Calculated properties

## O vacancy near the interface of monoclinic HfO2(001) on amorphous SiO2, distance to interface 2 = 4.6 Å, in a-SiO2, Si coordination number 2
HSE06 results
remark: one site in one model; a metastable level; this method missed its lab check; includes rebonding
vertical level above valence band of monoclinic HfO2 (charge +1 to 0): 3.24 eV
relaxation energy after the vertical transition (charge +1 to 0): 2.14 eV
mass-weighted displacement ΔQ between the charge states (+1/0): 3.3 amu^½ Å